{"formula": "InGa3SbAs3", "sg": "Amm2", "case": "at 1 GPa", "xc": "GGA-PBEsol", "lowest optical phonon at the zone centre (negative if imaginary) [cm⁻¹]": 42.68}
{"formula": "B-tantalum pentoxide", "case": "-1% biaxial strain in the (001) plane", "experiment": "unstrained Ta2O5 (phase not stated): electronic permittivity 4.84 (refractive index squared), refractive index 2.24 (single crystal, at 514.5 nm)", "xc": "GGA-PBEsol", "lowest optical phonon at the zone centre (negative if imaginary) [cm⁻¹]": 80.76, "mean electronic relative permittivity": 5.650, "long-wavelength refractive index (mean over directions)": 2.377}
{"formula": "ordered Ga0.75Al0.25N", "sg": "Cm", "xc": "GGA-PBEsol", "lowest optical phonon at the zone centre (negative if imaginary) [cm⁻¹]": 108.9}
{"formula": "ordered TiSe0.5S0.5", "sg": "Imma", "case": "on the lattice of Zr2SeS", "xc": "PET-OMat-S (machine-learned potential)", "lowest optical phonon at the zone centre (negative if imaginary) [cm⁻¹]": -93.79}
{"formula": "LuInO3 (lutetium indium oxide)", "sg": "Imma", "xc": "GGA-PBEsol", "lowest optical phonon at the zone centre (negative if imaginary) [cm⁻¹]": -129.6}
{"formula": "In3GaP2Sb2", "sg": "C2", "case": "+3% biaxial strain in the (100) plane", "xc": "MACE-MPA-0 (machine-learned potential)", "lowest optical phonon at the zone centre (negative if imaginary) [cm⁻¹]": 54.59}
{"formula": "D022 tantalum trialuminide", "case": "-1.5% biaxial strain in the (100) plane", "xc": "GGA-PBEsol", "lowest optical phonon at the zone centre (negative if imaginary) [cm⁻¹]": 170.0}
{"formula": "Ca-Cu compound Ca4Cu", "sg": "Pm-3m", "xc": "GGA-PBEsol", "lowest optical phonon at the zone centre (negative if imaginary) [cm⁻¹]": 61.38, "electron-phonon coupling constant λ": 0.171, "electrons' mean free path at 300 K [nm]": 13.91}